Computed values

compound, system, theory, remark, Si-H distance in the transition state (breaking bond) [Å], magnitude of the transition state's imaginary frequency (rigid slab) [cm-1], net Bader charge on the adsorbate in the transition state [e], zero-point correction to the forward barrier [eV]
"H atom transfer from adsorbed SiH3CH3 to the Si-terminated Mo5Si3(110) surface, leaving SiH2CH3*", -, rev-vdW-DF2, "the barrier may be too low, as DFT didn't follow the whole path; it probably has a faster way to split", 1.95, 129, -0.35, -0.04
surface reaction Si3H8_ad → SiH3SiHSiH3_ad + H_ad on Si-terminated CoSi2(111) in the presence of 9.0 coadsorbed Cl per nm², periodic surface cell of 1.12 square nanometres, rev-vdW-DF2, "the surface itself rearranges; the layer rearranges into a higher form than its reference, and a lower one may exist; may include a further rebuilding of the surface", 2.02, 997, -0.20, -0.04
reaction SiH3N(CH3)2* → SiH2N(CH3)2* + H* on Si-terminated C54-TiSi2(111) precovered with 3.9 (Cp) per nm², periodic surface cell of 1.82 square nanometres, rev-vdW-DF2, the layer has a lower arrangement that the search missed; getting through the layer probably has a higher barrier, 2.09, 407, -0.84, -0.02
reaction Si3H8* → SiH3SiH2SiH2* + H* on Si-terminated Mo3Si(110) precovered with 3.7 N(CH3)2 per nm², periodic surface cell of 1.35 square nanometres, rev-vdW-DF2, "the layer rearranges into a higher form than its reference, and a lower one may exist; the search may have missed a lower arrangement of the layer", 1.64, 170, -0.77, -0.05
the reaction Si2H6* → SiH3SiH2* + H* on Si-terminated tetragonal MoSi2(112) precovered with 16.9 F per nm², 1.24 nm² cell, rev-vdW-DF2, "the layer has a lower arrangement that the search missed; the surface itself rearranges; the layer rearranges into a higher form than its reference, and a lower one may exist; may include a further rebuilding of the surface", 1.95, 746, -0.03, -0.04
the reaction SiH2I2* → SiHI2* + H* on Si-terminated PtSi(011) (axes b < a < c) precovered with 6.3 I per nm², 1.58 nm² cell, rev-vdW-DF2, -, 2.07, 221, 0.13, -0.08
SiH2I2* → SiHI2* + H* on Co/Si-terminated CoSi(100) with 0.6 iPr-dad per nm², "1.56 nm² cell, iPr-dad: 1,4-diisopropyl-1,4-diazabutadiene", rev-vdW-DF2, -, 2.63, 375, -0.36, -0.06
"Si3H8(ads) → SiH3SiH2SiH2(ads) + H(ads) on NiSi2(111) (Si termination, Si precoverage 15.6 nm⁻²)", periodic surface cell of 1.15 square nanometres, rev-vdW-DF2, -, 1.81, 563, -0.29, -0.10
decomposition of chemisorbed or physisorbed SiH2I to surface-bound SiHI and H on Si/Ti-terminated Ti5Si3(0001), -, rev-vdW-DF2, the program warned about an electronic state, 2.04, 561, -1.15, -0.04
dissociation of adsorbed Si2H6 into adsorbed SiH3SiH2 and H on F-precovered Ir(211) (12.8 F atoms per nm²), periodic surface cell of 1.09 square nanometres, rev-vdW-DF2, "the layer rearranges into a higher form than its reference, and a lower one may exist; the barrier may be too low, as DFT didn't follow the whole path; an earlier saddle may be higher", 2.38, 377, 0.97, -0.07
"transfer of one hydrogen atom from SiH4* to the surface, leaving SiH3*, on NiSi(111) (Ni/Si-terminated, 1.7 preadsorbed CH2CHCH2/nm²)", periodic surface cell of 1.16 square nanometres, rev-vdW-DF2, -, 1.67, 195, -0.17, -0.06